r2SCAN+U run on FeCoYO₅ (No. 14) finished: shear modulus = 85.1 GPa, Young's modulus = 221 GPa, Poisson ratio = 0.30, density = 5.41 g/cm³, hydrostatic bulk modulus = 181 GPa, universal anisotropy index = 0.27
DFT-r2SCAN run on Mg5In4 (I4/mmm) finished: shear modulus = 14.7 GPa, Young's modulus = 39.9 GPa, Poisson ratio = 0.35, density = 4.64 g/cm³, hydrostatic bulk modulus = 45.7 GPa, universal anisotropy index = 0.36
DFT-r2SCAN run on SrGe2 (Pnma) finished: shear modulus = 22.2 GPa, Young's modulus = 55.4 GPa, Poisson ratio = 0.25, density = 4.76 g/cm³, hydrostatic bulk modulus = 36.1 GPa, universal anisotropy index = 0.39
r2SCAN+U run on Cu₂MgMn₄P₆O₂₄ (No. 1) finished: shear modulus = 40.0 GPa, Young's modulus = 104 GPa, Poisson ratio = 0.31, density = 3.55 g/cm³, hydrostatic bulk modulus = 83.4 GPa, universal anisotropy index = 1.2
DFT-r2SCAN run on In₄YLa₃ (No. 123) finished: shear modulus = 24.2 GPa, Young's modulus = 63.1 GPa, Poisson ratio = 0.30, density = 6.72 g/cm³, hydrostatic bulk modulus = 53.7 GPa, universal anisotropy index = 2.7
DFT-r2SCAN run on Au₂BaP₄ (No. 70) finished: shear modulus = 15.8 GPa, Young's modulus = 42.4 GPa, Poisson ratio = 0.35, density = 6.67 g/cm³, hydrostatic bulk modulus = 39.2 GPa, universal anisotropy index = 5.5
DFT-r2SCAN run on Ga₃Pd₂Sr₂ (No. 12) finished: shear modulus = 29.5 GPa, Young's modulus = 76.9 GPa, Poisson ratio = 0.30, density = 6.42 g/cm³, hydrostatic bulk modulus = 63.6 GPa, universal anisotropy index = 1.4
DFT-r2SCAN run on AlZn₂Ca (No. 63) finished: shear modulus = 40.0 GPa, Young's modulus = 98.3 GPa, Poisson ratio = 0.23, density = 4.25 g/cm³, hydrostatic bulk modulus = 60.2 GPa, universal anisotropy index = 0.19
r2SCAN+rVV10 run on In₂BF₅ (No. 8) finished: shear modulus = 13.4 GPa, Young's modulus = 34.8 GPa, Poisson ratio = 0.30, density = 4.29 g/cm³, hydrostatic bulk modulus = 28.5 GPa, universal anisotropy index = 2.6
DFT-r2SCAN run on AlGaCu₂O₄ (No. 164) finished: shear modulus = 76.0 GPa, Young's modulus = 200 GPa, Poisson ratio = 0.32, density = 5.75 g/cm³, hydrostatic bulk modulus = 173 GPa, universal anisotropy index = 2.4
DFT-r2SCAN run on YScO3 (R-3) finished: shear modulus = 73.0 GPa, Young's modulus = 191 GPa, Poisson ratio = 0.31, density = 4.63 g/cm³, hydrostatic bulk modulus = 163 GPa, universal anisotropy index = 0.31 [observed: YScO3 (perovskite, Pnma): density = 4.931 g/cm³ (from unit-cell volume)]
DFT-r2SCAN run on Gd2Ru3Ge5 (Ibam) finished: shear modulus = 75.8 GPa, Young's modulus = 194 GPa, Poisson ratio = 0.28, density = 9.20 g/cm³, hydrostatic bulk modulus = 146 GPa, universal anisotropy index = 0.13
DFT-r2SCAN run on ZrTiGe (P-62m) finished: shear modulus = 84.3 GPa, Young's modulus = 210 GPa, Poisson ratio = 0.25, density = 6.47 g/cm³, hydrostatic bulk modulus = 138 GPa, universal anisotropy index = 0.41
DFT-r2SCAN run on MgSc₅ (No. 8) finished: shear modulus = 28.0 GPa, Young's modulus = 71.4 GPa, Poisson ratio = 0.28, density = 2.81 g/cm³, hydrostatic bulk modulus = 53.1 GPa, universal anisotropy index = 0.25
DFT-r2SCAN run on In₂ZnSc (No. 123) finished: shear modulus = 47.9 GPa, Young's modulus = 119 GPa, Poisson ratio = 0.24, density = 6.97 g/cm³, hydrostatic bulk modulus = 74.8 GPa, universal anisotropy index = 0.02
DFT-r2SCAN run on Zn₆AuMn (No. 123) finished: shear modulus = 33.4 GPa, Young's modulus = 90.8 GPa, Poisson ratio = 0.36, density = 9.32 g/cm³, hydrostatic bulk modulus = 106 GPa, universal anisotropy index = 2.6
DFT-r2SCAN run on Al₂Pd₂Mg (No. 127) finished: shear modulus = 54.9 GPa, Young's modulus = 144 GPa, Poisson ratio = 0.31, density = 6.15 g/cm³, hydrostatic bulk modulus = 128 GPa, universal anisotropy index = 0.07
DFT-r2SCAN run on MnPd3Ge2 (Pnma) finished: shear modulus = 50.0 GPa, Young's modulus = 134 GPa, Poisson ratio = 0.34, density = 9.55 g/cm³, hydrostatic bulk modulus = 138 GPa, universal anisotropy index = 0.92
r2SCAN+rVV10 run on K₆OSe₂ (No. 164) finished: shear modulus = 13.9 GPa, Young's modulus = 34.7 GPa, Poisson ratio = 0.24, density = 2.71 g/cm³, hydrostatic bulk modulus = 22.4 GPa, universal anisotropy index = 0.13
r2SCAN+rVV10 run on MgAgCsS₂ (No. 67) finished: shear modulus = 12.7 GPa, Young's modulus = 32.7 GPa, Poisson ratio = 0.29, density = 4.09 g/cm³, hydrostatic bulk modulus = 26.1 GPa, universal anisotropy index = 0.29
DFT-r2SCAN run on Pd₄ScSb (No. 12) finished: shear modulus = 31.5 GPa, Young's modulus = 88.2 GPa, Poisson ratio = 0.40, density = 9.91 g/cm³, hydrostatic bulk modulus = 147 GPa, universal anisotropy index = 4.6
r2SCAN+rVV10 run on AgYCaTe₃ (No. 62) finished: shear modulus = 19.5 GPa, Young's modulus = 50.6 GPa, Poisson ratio = 0.29, density = 5.80 g/cm³, hydrostatic bulk modulus = 40.5 GPa, universal anisotropy index = 0.84
r2SCAN+U run on CrFeCuO₄ (No. 91) finished: shear modulus = 73.3 GPa, Young's modulus = 193 GPa, Poisson ratio = 0.32, density = 5.38 g/cm³, hydrostatic bulk modulus = 170 GPa, universal anisotropy index = 0.52
DFT-r2SCAN run on Ga₂PdCo (No. 123) finished: shear modulus = 60.4 GPa, Young's modulus = 162 GPa, Poisson ratio = 0.34, density = 9.65 g/cm³, hydrostatic bulk modulus = 168 GPa, universal anisotropy index = 0.55
DFT-r2SCAN run on PtPdCaGe₂ (No. 129) finished: shear modulus = 26.8 GPa, Young's modulus = 74.3 GPa, Poisson ratio = 0.39, density = 8.60 g/cm³, hydrostatic bulk modulus = 110 GPa, universal anisotropy index = 1.3
r2SCAN+rVV10 run on MoTiTe₃F (No. 156) finished: shear modulus = 26.9 GPa, Young's modulus = 66.4 GPa, Poisson ratio = 0.23, density = 6.72 g/cm³, hydrostatic bulk modulus = 34.8 GPa, universal anisotropy index = 2.1
DFT-r2SCAN run on SnGaZn₂Sr (No. 107) finished: shear modulus = 32.4 GPa, Young's modulus = 81.6 GPa, Poisson ratio = 0.26, density = 6.10 g/cm³, hydrostatic bulk modulus = 56.0 GPa, universal anisotropy index = 0.06
DFT-r2SCAN run on In₅MgCa (No. 123) finished: shear modulus = 16.7 GPa, Young's modulus = 43.9 GPa, Poisson ratio = 0.32, density = 5.77 g/cm³, hydrostatic bulk modulus = 40.0 GPa, universal anisotropy index = 0.81
DFT-r2SCAN run on Ga₂Ni₉Co (No. 123) finished: shear modulus = 98.7 GPa, Young's modulus = 256 GPa, Poisson ratio = 0.29, density = 9.20 g/cm³, hydrostatic bulk modulus = 208 GPa, universal anisotropy index = 0.94
DFT-r2SCAN run on Zr₅GaS₈ (No. 12) finished: shear modulus = 28.8 GPa, Young's modulus = 73.3 GPa, Poisson ratio = 0.27, density = 4.22 g/cm³, hydrostatic bulk modulus = 52.4 GPa, universal anisotropy index = 0.64
r2SCAN+U run on BaNiCr2O8 (R-3) finished: shear modulus = 35.2 GPa, Young's modulus = 87.3 GPa, Poisson ratio = 0.24, density = 4.49 g/cm³, hydrostatic bulk modulus = 54.0 GPa, universal anisotropy index = 1.1
DFT-r2SCAN run on Al₂Ir₂NiVTi₂ (No. 115) finished: shear modulus = 106 GPa, Young's modulus = 270 GPa, Poisson ratio = 0.27, density = 9.54 g/cm³, hydrostatic bulk modulus = 199 GPa, universal anisotropy index = 0.63